Simulation summary

monoclinic Ca2C2Te (No. 12) / r²SCAN / total magnetic moment per atom 0.00 μB/atom
triclinic GaSnTaO6 (No. 2) / r2SCAN+rVV10 / density ρ 7.85 g/cc / cohesive energy (E_coh) 6.02 eV atom⁻¹
triclinic NbAsS5 (No. 2) / r2SCAN+rVV10 / volume per atom 21.8 Å3/atom
tetragonal Ba3Ru2O7 (No. 139) / r²SCAN / shear modulus μ 68 GPa / Young's modulus 175 GPa
hexagonal Ti3C(10-12) (No. 194) / r²SCAN / specific surface energy 2.13 J/m^2
orthorhombic Mo2Mn4Zn3Al2B2 (No. 65) / r²SCAN / density ρ 6.74 g/cc / formation energy ΔE_cp relative to the most competing phases 54 meV atom⁻¹ / cohesive energy (E_coh) 3.97 eV atom⁻¹ / N(E_F) 0.38 per eV per atom
tetragonal CoWBO6 (No. 126) / r2SCAN+U / computed E_g (direct) 1.42 eV
monoclinic Co3Ag3Sb4 (No. 11) / r2SCAN+rVV10 / total magnetic moment per atom 0.00 μB/atom
CaBe3O4 (Ama2) / HSE06 / heat of formation -2.85 eV atom⁻¹
FeMoO4F (C2/c) / HSE06 / computed E_g (direct) 3.87 eV / computed fundamental gap including spin–orbit effects 3.83 eV
LaCu7O12 (Im-3) / HSE06 / total magnetic moment per atom 0.00 μB/atom
Sc4CS5 (P-1) / r²SCAN / total magnetic moment per atom 0.00 μB/atom
MoCo3Ni3 (P63/m) / r²SCAN / volume per atom 11.3 Å3/atom
TbSn3Bi5 (P2/m), no spin / r2SCAN+rVV10 / volume per atom 31.0 Å3/atom
Sn2TaO6 (C2) / r2SCAN+rVV10 / total magnetic moment per atom 0.00 μB/atom
LaNiInRuO6 (P4/nmm) / r2SCAN+U (remark: the magnetic order is undecided) / largest atomic magnetic moment 1.69 μ_B / magnetization 0.00 T / abs((N_↑ − N_↓)/(N_↑ + N_↓)) at E_F 0.00 % / energy change from FM to the most stable non-FM ordering 0.0 meV per magnetic atom
rhombohedral Na3LiFe4O12 (No. 146) / HSE06 / computed E_g (direct) 2.71 eV
monoclinic CsAgFeCrV2O9 (No. 11) / r²SCAN / shear modulus μ 22 GPa / Young's modulus 57 GPa
NaTcO(AsO4) (Pnma), (101) surface / r²SCAN / specific surface energy 0.70 J/m^2
trigonal CrFeAl (No. 156), double counting: fixed, kelvin: 600 / PBEsol+DMFT at 600 K with a fixed double counting, paramagnetic / charge gap of the paramagnetic DMFT solution 0.0 eV / long-time local moment from DMFT 2.00 μ_B / instantaneous local moment from dynamical mean-field theory 2.78 μ_B
YAlO3 perovskite / a fit to the RPA's screening (on r2SCAN's bands) / screening parameter μ 1.49 Å⁻¹
orthorhombic TiV3N4 (No. 65), nonmagnetic calculation / r²SCAN / shear modulus μ 184 GPa / Young's modulus 464 GPa
MgF2 (Cmcm) / r²SCAN / heat of formation -3.67 eV atom⁻¹; vs experiment: MgF2 (sellaite, P42/mnm): formation enthalpy = -1124.2 kJ/mol (298.15 K)
PtAu2CrO6 (P2) / r2SCAN+U / density ρ 9.99 g/cc / formation energy ΔE_cp relative to the most competing phases 33 meV atom⁻¹ / N(E_F) 0.25 per eV per atom